- La3Mg7Rh4 [C2/m]: r²SCAN interband ε2 (0.5 eV) 87, interband ε2 (0.75 eV) 59, interband ε2 (1 eV) 39, interband ε2 (1.25 eV) 30, interband ε2 (1.5 eV) 24, interband ε2 (2 eV) 18
- Rh₄InSb₃ (rhodium indium antimonide) [#6]: r²SCAN interband ε2 (3 eV) 14, interband ε2 (5 eV) 12
- As2 Sb1 Sc6 Se3 [#12]: r²SCAN interband ε2 (3 eV) 9.0, interband ε2 (5 eV) 9.0
- intermetallic ZrCuAl [#189]: r²SCAN interband ε2 (3 eV) 13, interband ε2 (5 eV) 12
- intermetallic RhIrGa₂ [#225]: r²SCAN interband ε2 (3 eV) 13, interband ε2 (5 eV) 5.4
- Pt₂Ge₃ (platinum germanide) [#11]: r²SCAN interband ε2 (0.5 eV) 48, interband ε2 (0.75 eV) 38, interband ε2 (1 eV) 39, interband ε2 (1.25 eV) 31, interband ε2 (1.5 eV) 28, interband ε2 (2 eV) 20
- LaGdS₂ (lanthanum gadolinium sulfide) [#166]: r²SCAN interband ε2 (0.5 eV) 54, interband ε2 (0.75 eV) 16, interband ε2 (1 eV) 8.7, interband ε2 (1.25 eV) 7.6, interband ε2 (1.5 eV) 4.4, interband ε2 (2 eV) 2.5
- ordered MgIn₀.₂₅Ga₃.₇₅ [#123]: r²SCAN interband ε2 (0.5 eV) 199, interband ε2 (0.75 eV) 149, interband ε2 (1 eV) 115, interband ε2 (1.25 eV) 65, interband ε2 (1.5 eV) 39, interband ε2 (2 eV) 19
- intermetallic Hf₂AuAl₃ [#69]: r²SCAN interband ε2 (3 eV) 18, interband ε2 (5 eV) 11
- Heusler Ru2TaAl [Fm-3m]: r²SCAN interband ε2 (3 eV) 25, interband ε2 (5 eV) 12
- intermetallic RuRhPd₂ [#160]: r²SCAN interband ε2 (0.5 eV) 154, interband ε2 (0.75 eV) 89, interband ε2 (1 eV) 73, interband ε2 (1.25 eV) 54, interband ε2 (1.5 eV) 43, interband ε2 (2 eV) 34
- SrAlSi (strontium aluminum silicide) [#194]: r²SCAN interband ε2 (0.5 eV) 3.7, interband ε2 (0.75 eV) 3.5, interband ε2 (1 eV) 19, interband ε2 (1.25 eV) 8.0, interband ε2 (1.5 eV) 4.6, interband ε2 (2 eV) 5.4
- Ta₁₄AuS₂ (tantalum gold sulfide) [#148]: r²SCAN interband ε2 (3 eV) 19, interband ε2 (5 eV) 11
- TaPd4Pt [C2/m]: r²SCAN interband ε2 (0.5 eV) 82, interband ε2 (0.75 eV) 61, interband ε2 (1 eV) 45, interband ε2 (1.25 eV) 33, interband ε2 (1.5 eV) 28, interband ε2 (2 eV) 27
- Lu2Zn17 [R-3m]: r²SCAN interband ε2 (0.5 eV) 103, interband ε2 (0.75 eV) 74, interband ε2 (1 eV) 44, interband ε2 (1.25 eV) 30, interband ε2 (1.5 eV) 30, interband ε2 (2 eV) 28
- C1 In2 O1 Zr4 [#164]: r²SCAN interband ε2 (0.5 eV) 60, interband ε2 (0.75 eV) 41, interband ε2 (1 eV) 37, interband ε2 (1.25 eV) 33, interband ε2 (1.5 eV) 29, interband ε2 (2 eV) 17